{"compound": "NbRh3Al2", "space_group": "P-3m1", "system": "(11-20) surface", "method": "the study of adsorption in HSE06+D4 (starting from r2SCAN's structures)", "adsorption energy of S by HSE06+D4 [eV]": -2.659}
{"compound": "Ir₂CaB₂", "space_group": "#70", "system": "(111) surface plane, slab: large", "method": "the study of adsorption in HSE06+D4 (starting from r2SCAN's structures)", "adsorption energy of S by HSE06+D4 [eV]": -2.56}
{"compound": "In₃Ag₅", "space_group": "#15", "system": "(221) surface plane", "method": "the study of adsorption in HSE06+D4 (starting from r2SCAN's structures)", "adsorption energy of S by HSE06+D4 [eV]": -0.81}